Simulation summary

When monoclinic Ag1 Cl2 I1 Pb1 in P21/m is calculated with r2SCAN+rVV10 shifted to the HSE06 gap, the refractive index at 589 nm approximately along c* is 2.25, the refractive index at 589 nm for light polarized at 4° to a is 2.36 and the refractive index along the b axis at 589 nm is 2.37.

When BaScF5 in Immm is calculated with r2SCAN with spin–orbit coupling, the E_g (r2SCAN+SOC) is 7.21 eV.